DFT results

formula & space group & method & remark & total magnetic moment per atom [Bohr magnetons per atom] \\
\hline
BaMg & Cmcm & PBE & - & 0.00 \\
Ag2GeTe3 & Cc & HSE06 & - & 0.00 \\
CsRaBiThO6 & F-43m & r2SCAN & - & 0.00 \\
NaMg2OsH5 & Cmc2_1 & r2SCAN & - & 0.00 \\
Ta2CS & P6_3/mmc & r2SCAN+rVV10 & - & 0.00 \\
ErAl3(BO3)4 & R32 & r2SCAN0 & 4f moments left out & 0.00 \\
LaIrP & I41md & PBE & - & 0.00 \\
ordered Hg0.5Cd0.5Te & Pbam & r2SCAN+rVV10 & - & 0.00 \\
α-MgAgSb & - & r2SCAN & - & 0.00 \\
Tb2O2S & P-3m1 & r2SCAN+rVV10 & 4f moments left out & 0.00 \\
CsSrBrCl2 & P4_2/mcm & r2SCAN+rVV10 & - & 0.00 \\
ZnHfN2 & R-3m & r2SCAN & - & 0.00 \\
Cs2CoO3 & C2/m & r2SCAN & - & 0.00 \\
Na2SO3 & P-3 & r2SCAN & - & 0.00 \\
MgIrPdIn & F-43m & PBE & - & 0.00 \\
Ag3CrO4F & P-43m & r2SCAN & - & 0.00 \\